Computed values

Within DFT-r2SCAN, an O atom (bonded to 1 Ga and 2 Zn at 1.80 to 1.98 Å) in amorphous InGaZnO4 (cooled at 3 K/ps) (defect-free, quenched sample 7) (remark: such values missed their lab check; a learned potential made the glass) is found to have a NQCC C_Q for ¹⁷O of 5.41 MHz and an electric field gradient asymmetry parameter of 0.24.